Formula & Space group & Case & Functional & Remark & Result \\
\hline
ZrTi2Ga5 & I4/mmm & - & r2SCAN+rVV10 & - & atomic volume 16 Å³/atom \\
pyrochlore Y2Zr2O7 & - & V_O defect & the study of a defect in HSE06 (with r2SCAN's lattice and size correction) & - & HSE06-calculated depth of the deepest anion vacancy defect level, measured from the nearer of the VBM and CBM 1.15 eV; donor level below the CBM (HSE06) 1.15 eV \\
Ca3Al2P4 & C2/c & - & r2SCAN meta-GGA & - & calculated bandgap 1.6 eV \\
Li2SrRh & Pmmn & - & r2SCAN meta-GGA & - & shear modulus 19 GPa; modulus of elasticity in tension 47 GPa \\
MgBeSn2As4 & I-4 & - & an optimally tuned hybrid (PBE-based) & - & optimally tuned short-range exact-exchange fraction 26.2 %; Wannier spread Ω of the orbital used for tuning 3.10 Å² \\
BeGeN2 & Pna21 & O_i defect & r2SCAN, against HSE06's band edges & - & donor transition level below the conduction band minimum 3.69 eV; acceptor level above the VBM 3.32 eV; depth of the deepest CTL from the closest band edge 1.71 eV \\
BaZnO2 & Cmcm & - & the study of doping limits (r2SCAN, against HSE06's band edges) & - & n-type doping limit (E_CBM − EF) 0.43 eV; E_pin(p-type) − E_VBM 0.32 eV \\
(110)-oriented CdSbP surface & Pna21 & - & r2SCAN+rVV10 & - & E_vac − E_VBM 4.6 eV \\
(10-10)-oriented Ni2SbTe surface & P-6m2 & - & PET-MAD, on structures that it relaxed and DFT didn't & on the Sb side of (10−10), next to Ni & Ea(H2(g) dissociative adsorption, MLIP//MLIP) 0.23 eV; transition-state energy for H2 dissociation (MLIP energies and geometries) 0.23 eV; E_ads(dissociated H2, adjacent fragments, MLIP//MLIP) 0.18 eV \\
Ti6ZnGa & P-6m2 & - & r2SCAN meta-GGA & - & formation energy -0.1 eV/atom \\
Sn3WO6 & P-1 & - & HSE06 hybrid DFT & - & formation energy -1.5 eV/atom \\
(121)-oriented MgCdGe2P4 surface & I-4 & - & r2SCAN meta-GGA & - & specific surface energy 0.9 J/m^2 \\
(211)-oriented Rh3BiH surface & Pm-3m & - & r2SCAN meta-GGA & - & specific surface energy 1.5 J/m^2 \\
Ag2CdSnSeS3 & Cm & - & r2SCAN meta-GGA & - & mass per unit volume 5.09 g/cm^3; formation energy with respect to competing phases 7 meV atom⁻¹; energy of cohesion 3.11 eV/atom \\
LiAlSe2 & Pna21 & - & HSE06 hybrid DFT & - & magnetic moment per atom 0.0 μ_B/atom \\
MgTa44B90 & C2/m & - & r2SCAN meta-GGA & - & magnetic moment per atom 0.0 μ_B/atom \\